Task: estimate the PBEsol result for randomly distributed P_Al substitutional defects in Al (aluminum) (Fm3̄m, No. 225) (5.8 defects per 100 lattice sites).
Answer: typical P–P nearest-neighbor distance 3.56 Å, typical distance d(P–Al) to the closest Al atom 2.58 Å and typical Al–Al nearest-neighbor distance 2.80 Å

Q: What does PBEsol give for randomly distributed P_Ta substitutional defects in Ta (tantalum) (Im3̄m, No. 229) (3.0 defects per 100 lattice sites)?
A: The typical P–P nearest-neighbor distance is 4.95 Å, the typical distance d(P–Ta) to the closest Ta atom is 2.61 Å and the typical Ta–Ta nearest-neighbor distance is 2.80 Å.

Task: estimate the PBEsol result for randomly distributed P_Si substitutional defects in NiSi (nickel monosilicide) (Pnma, No. 62) (c = 3.1/100 per lattice site, or 6% relative to Si sites only).
Answer: typical P–P nearest-neighbor distance 4.58 Å, typical distance d(P–Si) to the closest Si atom 2.67 Å, typical distance d(P–Ni) to the closest Ni atom 2.21 Å, typical Si–Si nearest-neighbor distance 2.65 Å, typical distance d(Si–Ni) to the closest Ni atom 2.27 Å and typical Ni–Ni nearest-neighbor distance 2.64 Å

Q: What does PBEsol give for amorphous Ir65P35 (melt-quenched) (remark: a learned potential made the glass)?
A: The typical P–P nearest-neighbor distance is 3.08 Å, the characteristic distance from P to its nearest Ir neighbour is 2.26 Å and the typical Ir–Ir nearest-neighbor distance is 2.66 Å.

Task: estimate the PBEsol result for randomly distributed P_Ir substitutional defects in Ir (iridium) (Fm3̄m, No. 225) (12.0 defects per 100 lattice sites) (remark: many defects may have changed form on relaxing; not fully relaxed).
Answer: typical P–P nearest-neighbor distance 3.18 Å, typical distance d(P–Ir) to the closest Ir atom 2.35 Å and typical Ir–Ir nearest-neighbor distance 2.64 Å